DFT results

compound	system	functional	lowest SiH$_{2}$ Hirshfeld group charge [e]	maximum Hirshfeld partial charge among the SiH$_{2}$ groups [e]	minimum Hirshfeld spin population of an individual SiH$_{2}$ moiety	highest Hirshfeld spin population on one SiH$_{2}$ group
gaseous c-Si6H12⁻	doublet, anion of: cyclohexasilane	ωB97X-D3(BJ)	-0.23	-0.10	0.03	0.32